Simulation summary

| crystal | symmetry | case | theory | remark | calculated direct gap Eg,dir [eV] | expt. |
|---|---|---|---|---|---|---|
| TiO2 | P3221 | +2.4% biaxial strain in the (11-20) plane | HSE06 hybrid DFT | - | 4.996 | unstrained TiO2 (anatase, I41/amd): smallest direct gap = 3.5 eV |
| Ge₃N₄ | P31c | under biaxial strain of +3% in the (0001) plane | mBJ | - | 3.084 | - |
| Zr3Ge3N8 | R3 | - | HSE06@PBE | - | 3.527 | - |
| lead titanium tin oxide Pb₂TiSnO₆ | P4/mmm | - | revTPSS | - | 2.251 | - |
| barium calcium titanium oxide BaCa₂Ti₃O₉ | Cmmm | - | DFT (PBEsol) | - | 2.057 | - |
| Hf₂TiS₃Se₃ | Cm | under biaxial strain of +1.5% in the (001) plane | HSE06 hybrid DFT | - | 1.028 | - |
| In₄TeSeS₂ | P3m1 | - | PBE+D3(BJ) | doubtful: the gap is so narrow that the bands may be crossed or inverted | 0.069 | - |
| strontium zirconium tin oxide Sr₂ZrSnO₆ | P4mm | - | DFT (PBEsol) | - | 2.971 | - |